Simulation summary

With DFT (PBEsol), we obtain for a substitutional tin impurity at the indium site in In4HfMg3 [C2/m] (1 in 16) a DOS within ~0.4 eV of EF of 0.479 states/eV per atom.
Calculations on Al3ZnTi2 [P2/m] with DFT (PBEsol) yield a DOS within ~0.4 eV of EF of 0.514 states/eV per atom.
Calculations on Ti2Ru3Ga [P-3m1] with DFT-LDA yield a DOS within ~0.4 eV of EF of 0.579 states/eV per atom.
With vdW-DF-C09, we obtain for a substitutional zinc impurity at the gold site in AuYLaSi3 [Fmmm] (1 in 4) a DOS within ~0.4 eV of EF of 0.349 states/eV per atom.